First-principles data

compound  symmetry  theory  result
orthorhombic rubidium barium tantalum sulfide RbBaTaS4  Pnma  r2SCAN+rVV10  bulk modulus B 30 GPa
Sr2Rh12Si7  P-6  r²SCAN  ⟨ε2^inter⟩ (λ = 800–2500 nm) 42.8; spectrally averaged (700–1350 nm) volume-normalised absorption of a small nanosphere in water 4.7 μm² per μm³; spectrally averaged (400–700 nm) volume-normalised absorption of a small nanosphere in water 16.1 μm² per μm³
MgZrO3  R-3  r²SCAN  magnetic moment per atom 0.00 μB/atom
orthorhombic barium scandium oxide Ba2Sc2O5  Pbam  HSE  calculated Eg^dir 4.34 eV; calculated band gap including spin-orbit coupling 4.17 eV; D_calc 5.26 g cm⁻³; energy above the convex hull of competing phases 17 meV per atom
Li2Er2B2SeO10  P21/c  r2SCAN with the gap of HSE06, with independent particles  imaginary refractive index k of the film at 193 nm 0.20; n_film(193 nm) 1.93
RbBa2Bi2O7  I4/mmm  r²SCAN  D_calc 7.21 g cm⁻³; energy above the convex hull of competing phases 15 meV per atom; crystal binding energy relative to isolated atoms 4.32 eV per atom; density of states at the Fermi level 0.10 per eV per atom
tetragonal Ga4SnSb2Te  I-42m  r2SCAN+rVV10  highest principal lattice thermal conductivity (LTC) at 300 K from an r2SCAN phonon BTE calculation 14.91 W/m-K
wurtzite BeO  -  r2SCAN0  magnetic moment per atom 0.00 μB/atom
LaZrIr  P4/nmm  r2SCAN+D4  transport spin polarization (negative if minority spins dominate) 0.00 %; r.m.s. velocity on the Fermi surface 4.22 10⁵ m/s; intraband plasma frequency for a-axis polarisation 4.33 eV; ωp (E ∥ b) 4.33 eV; unscreened plasma frequency along c 4.87 eV; min. plasma freq. over all directions 4.33 eV
tetragonal cesium cadmium phosphide CsCdP  P4/nmm  r2SCAN with the gap of HSE06, with independent particles  max. principal RI (λ = 1550 nm) 2.89
OsGa  Pm-3m  the bands' velocities (r2SCAN, with PBEsol's spin-orbit correction)  r2SCAN plasma energy including any spin-orbit correction 7.91 eV
tetragonal titanium gallium carbide Ti6Ga2C  P4/mmm  r²SCAN  bulk modulus B 136 GPa